Simulation summary

With LDA+U, we obtain for Ba₂SrTi₃O₉ (P3̄m1) (remark: doubtful) a harmonic average of the effective mass of holes over crystal directions of 1.132 m_e.

With rev-vdW-DF2, we obtain for anti-Ruddlesden-Popper Ca₄P₂O (+1.5% isotropic strain within the (110) plane) a harmonic average of the effective mass of holes over crystal directions of 0.405 m_e, an E(ε) − E(0) of 4.014 meV/atom and a mean in-plane stress (negative in compression) of 1.931 GPa.

Calculations on CdSnGe₂O₇ (C2) (uniaxial strain ε = -1% along [100]) with LDA yield a harmonic average of the effective mass of holes over crystal directions of 2.634 m_e.

With RPBE, we obtain for BaB₂S₄ (Cc) (+2.4% isotropic strain within the (100) plane) a harmonic average of the effective mass of holes over crystal directions of 1.998 m_e.